DFT results

rev-vdW-DF2 gives Zr4NiPd (P4/mmm, No. 123) a calculated E_g of 0.0 eV.

SevenNet-0 (machine-learned potential) gives Sr4NiPtCu2P4 (Imm2, No. 44) a cell volume per atom of 21 Å³ per atom.

r2SCAN predicts that Ge2Si (P3m1, No. 156) ((0001) biaxial strain, ε = -2.25%) has an energy relative to the unstrained structure of 14.96 meV atom⁻¹ and an avg. in-plane stress (+ = tension) of -4.938 GPa.

rSCAN predicts that Pb2HgSe2Te (P-3m1) (remark: doubtful: the gap is so narrow that the bands may be inverted) has an electron effective mass m* of 0.18 m_e.

PET-OMat-S (machine-learned potential) predicts that SrAu4Sb (F-43m, No. 216) has an E_form of -0.4 eV atom⁻¹.

r2SCAN gives CN (Pnnm, No. 58) ((010) biaxial strain, ε = +1.6%) a distance from nitrogen to the furthest atom in its first coordination sphere of 1.489 angstrom and an out-of-plane strain normal to (010) of -0.836 %.

PBEsol predicts that FrInO2 (I-42d, No. 122) has a lowest optical phonon frequency at Γ (imaginary shown as negative) of 57.15 cm^-1.

PET-OMat-S (machine-learned potential) gives Ni2AgGa (I4/mmm, No. 139) an incompressibility of 146 GPa.

vdW-DF predicts that BaGa4 (I4/mmm) has a density of electronic states g(E) within roughly 0.2 eV on either side of the Fermi level of 0.321 states/eV per atom.

MACE-MPA-0 (machine-learned potential) predicts that Zn4HgSTe4 (R3m) has a G_VRH of 18.11 GPa, a Young's modulus E in the Hill approximation of 47.84 GPa, a C11 of 69.30 GPa, a C12 of 33.73 GPa, a C13 of 26.03 GPa and a C33 of 90.79 GPa.

PBEsol predicts that TiNb2MoN4 (P3m1, No. 156) has a cell volume per atom of 10 Å³ per atom.

PBEsol gives Li2TlAsSe4 (I-42m) a cell volume per atom of 24 Å³ per atom.

r2SCAN gives NbV2C2 (R-3m, No. 166) a density of electronic states g(E) within roughly 0.2 eV on either side of the Fermi level of 0.490 states/eV per atom.

r2SCAN predicts that SrCaFe4Ge4 (Cmmm, No. 65) has a calculated E_g of 0.0 eV.

r2SCAN gives NaLuBi2O6 (R3, No. 146) (remark: doubtful) a one-third of the trace of the high-frequency dielectric tensor of 5.972 and a directionally averaged long-wavelength refractive index of 2.444.

PET-OMat-S (machine-learned potential) gives Zn2N (Pnnm, No. 58) a lowest optical phonon frequency at Γ (imaginary shown as negative) of 73.14 cm^-1.